{"compound": "clean (110) surface of NiAl", "system": "surface Al atom (bonded to 6 Ni and Al, and to 2 F of the adsorbate; 0.3 Å above the adsorbate-free surface's top heavy atom) beside reacted SF4 (split into S (on Al and Ni), 2 × F (on Al and Ni) and 2 × F (on Al)), coverage = 1.08/nm2", "method": "RPBE ΔSCF on r2SCAN+rVV10 geometries", "remark": "its lab check passed, but had no case like this; other products may be lower", "Al 2p3/2 binding energy shift relative to the substrate peak [eV]": 0.93}
{"compound": "amorphous Al2O3 with 7.2 F per nm²", "system": "Al atom (bonded to 2 C, and to F of the surface) of intact adsorbed AlEt3, coverage 0.90 per nm²", "method": "PBEsol ΔSCF on r2SCAN+rVV10 geometries", "remark": "not checked against measurements; one small patch, and a learned potential made the glass; the surface is metastable, as it has a lower form; partly dissociated, with a bond stretched by over 18%; a bond of the surface opens", "Al 2p3/2 BE shift vs. Al bonded to 3 C in AlEt3(g) [eV]": 1.34}
{"compound": "amorphous SiO2 surface at a coverage of 4.1 OH per nm²", "system": "Al atom (in C6H20AlN3; bonded to 3 N, and to O of the surface) of reacted Al(NMe2)3 (turned into C6H20AlN3 (with H2 from the slab, on O)), coverage = 0.69/nm2", "method": "r2SCAN ΔSCF on r2SCAN+rVV10 geometries", "remark": "not checked against measurements; one small patch, and a learned potential made the glass; the surface is metastable, as it has a lower form; other products may be lower", "core-level Al 2p3/2 binding-energy shift (relative to Al bonded to 3 N in gaseous Al(NMe2)3) [eV]": 1.23, "initial-state part of the Al 2p3/2 shift (relative to Al bonded to 3 N in gaseous Al(NMe2)3) [eV]": 1.69, "final-state (screening) part of the Al 2p3/2 shift (relative to Al bonded to 3 N in gaseous Al(NMe2)3) [eV]": -0.46}
{"compound": "clean (10-10) surface of AlN", "system": "surface Al atom (bonded to 3 N, and to N of the adsorbate; level with the adsorbate-free surface's top heavy atom; one of 2 alike) beside reacted SiMe2(NMe2)2 (split into C4H12NSi (on Al and N) and C2H6N (on Al)), coverage = 1.08/nm2", "method": "PBEsol ΔSCF on r2SCAN+rVV10 geometries", "remark": "its lab check passed, but had no case like this; other products may be lower", "Al 2p3/2 binding energy shift relative to the substrate peak [eV]": 0.09}
{"compound": "clean (110) surface of RuAl", "system": "surface Al atom (bonded to 6 Ru and 4 Al, and to C of the adsorbate; level with the adsorbate-free surface's top heavy atom) beside reacted Pt(MeCp)Me3 (split into C8H12Pt (on Al and Ru), CH3 (on Al and Ru) and H (on Ru)), coverage = 1.00/nm2", "method": "r2SCAN ΔSCF on r2SCAN+rVV10 geometries", "remark": "its lab check passed, but had no case like this; other products may be lower", "Al 2p3/2 binding energy shift relative to the substrate peak [eV]": 0.60, "initial-state contribution to the Al 2p3/2 core-level shift relative to the substrate peak [eV]": 0.69, "Al 2p3/2 core-level shift from the substrate line (final-state part only) [eV]": -0.09}